- tetragonal perovskite VPbO3: HSE06 theoretical band-gap energy 3.03 eV
- monoclinic Fe2Co2La4O11 in Pm, No. 6: r²SCAN theoretical band-gap energy 1.11 eV